amorphous Si₃N₄, surface groups: 4.3 NH₂/nm² + 4.3 NH/nm², Mo(CO)6 adsorbed on a full inhibitor layer of butanal (bound by butanal → C4H8O*; 0.9 per nm²), 1.16 nm² slab cell, gas phase at 10 Pa by transition-state theory on ωB97M-V//r²SCAN+rVV10 (remark: not checked against measurements; one patch of a glass that a learned potential made; the slab has a lower form; with estimated vibrations) → log10 of the equilibrium fractional coverage of the molecular (non-dissociated) precursor state at 250 °C, ignoring its reactions -7.0
hydrogenated amorphous silicon carbon nitride (SiCN:H) with 39 at.% H (model composition Si₃₆N₂₂C₂₈H₅₄), one NO molecule, most favorable site in one cell, center to nearest glass atom 2.24 Å before insertion, shortest contact after insertion 2.24 Å for N–H, no thermal motion by r²SCAN+rVV10 (remark: the glass is a bond-switching model; the search can miss sites where the gas takes an electron or reacts) → net AIM charge on the molecule -0.09 e, guest-to-free-molecule spin moment ratio 0.97, length of the intramolecular bond (r_intra) 1.171 Å, maximum atomic displacement of the glass 0.47 Å, glass strain energy 0.04 eV
peroxo defect of charge +2 arising from hole self-trapping in noncrystalline Ga-Zn oxide (Ga:Zn molar ratio 5:1), located within a few Å of an O atom contributing to the VBM, whose bonds were originally 1.81 Å to Ga and 1.88 and 1.96 Å to Zn by DD-PBE0 (remark: a learned potential made the glass; not checked against measurements, and a related check on crystals missed; a single hole may be bound too weakly; one site in one model) → effective U of the defect 0.32 eV
bixbyite In₂O₃ (space group Ia3̄), Mg substitutional on In, C2 site of the In sublattice, net charge -1, 1x10^20 defects per cm^3, ignoring scattering by free electrons and holes by HSE06 (partly with r²SCAN force constants) + T-matrix and Boltzmann transport (remark: the same calculation in r2SCAN missed its lab check on dopants that give free carriers; the defect's scattering is probably a little low) → reduction in lattice thermal conductivity at room temperature 4.6 %, thermal resistivity increment ΔW (300 K) 3.8 m K/kW
a-InZnO (In:Zn = 2:1), O atom (bonded to 3 In and 1 Zn; 3.05 Å from the defect) at an O vacancy holding one H (charge -1; as H on metal; the missing O was bonded to 3 In and 1 Zn; nearest metals Zn at 1.8 Å, In at 1.8 Å, In at 2.2 Å, Zn at 2.9 Å and In at 3.2 Å) by r2SCAN (remark: not checked against measurements; a learned potential made the glass; it may ionize in a larger cell; metals trap two of the electrons, and in HSE06 such forms are almost never as stable as charge +1; without the cell's charged background, about 0.2 eV higher per unit of positive charge; with the core hole its sign may differ) → initial-state oxygen 1s core-electron binding energy minus its mean value in the film without defects -0.13 eV, initial-state oxygen 1s core-electron binding energy minus that of the same atom without the defect 0.25 eV
gas-phase reaction Ge(Me-amd)2 + H2O → Ge(OH)(Me-amd) + HMe-amd, Me-amd: N,N'-dimethylacetamidinato by transition-state theory on CCSD(T)//PBE0-D3(BJ) (remark: not checked against measurements; the barrier from the reactants' complex may be much higher) → log10(k′/s⁻¹), with k′ the pseudo-first-order rate constant at 100 Pa co-reactant and 200 °C -2.9, log10(k′/s⁻¹), with k′ the pseudo-first-order rate constant at 100 Pa co-reactant and 300 °C -2.0, log10(k′/s⁻¹), with k′ the pseudo-first-order rate constant at 100 Pa co-reactant and 400 °C -1.3
low-density a-InGaZnO₄ model with ρ = 4.75 g·cm⁻³, O atom (bonded to 1 In, 1 Ga and 1 Zn at 1.85 to 2.04 Å), defect-free, melt-quenched sample 4 by HSE06 on r²SCAN geometries (remark: such values missed their lab check; a learned potential made the glass) → C_Q (e²qQ/h) of ¹⁷O 3.34 MHz
vitreous ZrSiO₄, reaction Zr-O + H2O → Zr-OH + H-O of one molecule with one Zr-O bond, one typical bond, r = 2.12 Å, θ(Zr–O–Zr) = 109°/132° to it, nearest neighbors of attacked Zr: 7 O, of leaving O: 3 Zr by r²SCAN on r²SCAN+rVV10 geometries (remark: barely checked against measurements; a learned potential made the glass; other bonds change too; probably about 0.2 eV too low, to judge by coupled cluster on molecules; the search is unsure in glasses with a metal; includes the molecule's move from another atom, where it may react more easily; the attacked bond doesn't fully break) → barrier height from the molecule's lowest-energy configuration adjacent to the bond 2.32 eV
Hf₀.₅Zr₀.₅O₂ with the monoclinic P21/c crystal structure, coherent with the (001) plane of the polar phase at -2% biaxial strain, in its own most stable orientation, one SQS supercell (Hf₁₆Zr₁₆O₆₄) by r²SCAN+rVV10 (remark: not checked against measurements) → average clamped static dielectric constant 17.6, out-of-plane static permittivity at fixed strain, long axis along the film normal and twofold axis in plane 15.1, average high-frequency dielectric constant ε_∞ 4.77, lowest principal static dielectric constant at constant strain 14.8, middle principal static relative permittivity at fixed strain 18.5, greatest principal value of the static relative permittivity tensor at zero strain change 19.6
Cu(111) (one adatom), reaction Cu(Me2amd)* → Cu(Me2amd)(g) (Me2amd = N,N'-dimethylacetamidinate) at the added Cu atom (originally bonded to 3 Cu), cell area 1.37 nm² by rev-vdW-DF2//r²SCAN+rVV10 (remark: not checked against measurements) → ΔE_des of the etch product 2.96 eV
CuAl₂ (space group I4/mcm), Br trapped at a vacancy of Cu, Br with 6 Al and 2 Cu neighbors, one Al having left its site to become an antisite on the Cu sublattice, including vacancy formation, Br and Cu chemical potentials from gaseous Br₂ and pure Cu by RPBE on rescaled r²SCAN geometries (remark: not checked against measurements) → solution energy without ZPE correction 2.41 eV, heat of solution with the ZPE correction calculated in r2SCAN 2.43 eV
aqueous conversion of [TaO(OH)4(H2O)]⁻ (distorted octahedral, singlet) to [Ta(OH)6]⁻ (octahedral, singlet), mass-balanced with liquid-phase water by r²SCAN-D4/SMD//B3LYP-D4 with no outer waters (remark: not checked against measurements) → standard-state Gibbs free energy change (25 °C) -2.7 kJ mol⁻¹
Al (space group Fm-3m), Ti-O pair (Ti on Al's site and interstitial O), 108-site supercell by r2SCAN → Ti–O interatomic distance (most energetically favourable geometry identified) 4.33 Å
the reaction NiCp2* → Ni(Cp)* + (Cp)* on Ni/Si-terminated NiSi(111) precovered with 2.6 Si per nm², 1.54 nm² cell by harmonic transition-state theory on rev-vdW-DF2 (remark: this method missed its lab check on clean surfaces' barriers; the path may rise further; only an estimate, as no saddle converged; may be too fast, as any rise to the separated fragments isn't counted) → log10 of the forward rate coefficient in s⁻¹ at 200 °C -2.8, log10 of the forward rate coefficient in s⁻¹ at 300 °C 0.0, log10 of the forward rate coefficient in s⁻¹ at 400 °C 2.0, base-10 logarithm of the reactive sticking coefficient at 300 °C -5.1
tetragonal SrTiO3 (space group I4/mcm), Al on Ti's site, charge +1, spin 1, about C1 symmetry, nucleus: O with 1 Al at 1.87 Å, 1 Ti at 2.04 Å and 4 Sr at 2.76 to 2.81 Å, 2.58 Å from the atom with the most spin by HSE06 (remark: some of the distortion may be the host's own) → net p-electron spin within the atom's projector augmented-wave sphere 0.194 electrons
amorphous In-Ga-Zn oxide (In:Ga:Zn = 5:1:6), Zn atom (bonded to 4 O; 3.18 Å from the defect) at interstitial H (charge -1; as a hydroxyl; nearest metals In at 2.5 Å, In at 2.6 Å, Zn at 2.6 Å, Zn at 2.7 Å and In at 2.9 Å) by r2SCAN (remark: such values missed their lab check; a learned potential made the glass; it may ionize in a larger cell; metals trap two of the electrons, and in HSE06 such forms are almost never as stable as charge +1; includes a lasting rearrangement of the glass; the sign means little, as η is near 1) → ⁶⁷Zn NQCC (C_Q) -27.3 MHz, η_Q 0.96